At the r2SCAN with HSE06 band edges level, a N substitutional on O in GeO5Pb3 in P2_1 (position 2a, x/a = 0.33, y/b = 0.09, z/c = 0.31) shows a transition level above valence band (0/-1) of 0.99 eV and a transition level below conduction band (0/-1) of 2.31 eV.
At the r2SCAN+rVV10 with HSE06 band edges level, the H interstitial in AgRbSe4 in P2_12_12_1 shows a unpaired electrons (charge +1) of 0.00, a unpaired electrons (charge 0) of 1 and a unpaired electrons (charge -1) of 0.00.
According to r2SCAN with HSE06 band edges, an As self-interstitial in ordered Ga0.875Al0.125As in F-43m (growth conditions giving the lowest defect formation energy) has a formation energy with Fermi level at valence band top (charge +1) of 2.94 eV, a formation energy with Fermi level at valence band top (charge 0) of 3.65 eV and a formation energy with Fermi level at valence band top (charge -1) of 4.57 eV.
According to r2SCAN with HSE06 band edges, Mg on La's site in LaCuOS in P4/nmm has a transition level above valence band (0/-1) of 0.04 eV and a transition level below conduction band (0/-1) of 2.85 eV.
According to DFT-r2SCAN, the (100) surface of Sr2Bi2O5 in Pnma (ending in O over Bi) has a tensile surface stress averaged over directions of 0.4 N/m.
According to r2SCAN+rVV10 with HSE06 band edges, a Cd antisite on the Zn site in ordered Cd0.8Zn0.2Te in R3m (growth conditions giving the lowest defect formation energy) (remark: Its formation energy is below zero at every Fermi level, so either the crystal takes up this defect in bulk, or a competing phase that would limit it isn't listed) has a formation energy with Fermi level at valence band top (charge 0) of -0.20 eV.
According to DFT-r2SCAN, the (101) surface of MgPt7Ge2 in I4/mmm (ending in Pt over Ge, Pt and Pt) has a work function of 5.20 eV.
According to r2SCAN+rVV10 with HSE06 band edges, a La substitutional on Ba in Al2BaTe4 in P4/nbm (growth conditions giving the lowest defect formation energy) (remark: further charges may be stable) has a formation energy with Fermi level at valence band top (charge +1) of -1.32 eV.
At the r2SCAN with HSE06 band edges level, S on F's site in GaF3 in R-3c (remark: further charges may be stable) shows a transition level above valence band (+3/+1) of 2.60 eV, a transition level below conduction band (+3/+1) of 5.15 eV, a transition level above valence band (+1/0) of 3.71 eV, a transition level below conduction band (+1/0) of 4.04 eV, a transition level above valence band (0/-1) of 5.62 eV and a transition level below conduction band (0/-1) of 2.13 eV.
According to DFT-r2SCAN, the (010) face of Ca2Ga8Y in Immm (terminated by Ca2Ga8Y over Ca2Ga8Y) has an outer atoms move out from slab middle (Ca) of -0.03 Å and an outer atoms move out from slab middle (Y) of -0.34 Å.
At the DFT-r2SCAN level, the (01-12) face of zinc germanium arsenide (ZnGeAs2) in R3m (terminated by a half-occupied layer of Zn over Ge) shows a work function of 4.13 eV.
According to r2SCAN with HSE06 band edges, interstitial Se in AgCuGeSe3 in Cc (in the growth that favours it most) (remark: further charges may be stable) has a formation energy with Fermi level in mid gap of 2.09 eV.
At the DFT-r2SCAN level, the (110) face of AlCMn3 in Pm-3m (terminated by 2 Mn over MnAlC and, on the other side, terminated by MnAlC over 2 Mn) shows a mean surface energy of 2.12 J/m² and a mean tensile surface stress averaged over directions of 1.6 N/m.
At the DFT-r2SCAN level, the (101) face of N4TaTi4 in I4/m (terminated by Ti over N and Ti) shows a work function of 3.05 eV.
At the DFT-r2SCAN level, the (01-11) face of HoLi3Sb2 in P-3m1 (terminated by Li over Li and Sb) shows a work function of 2.26 eV.
According to r2SCAN+U, a random mixed crystal of Ca0.75Sr0.25V4O9 in P4/n has a mean nearest neighbour distances (Ca–O) of 2.45 Å and a mean nearest neighbour distances (Sr–O) of 2.54 Å.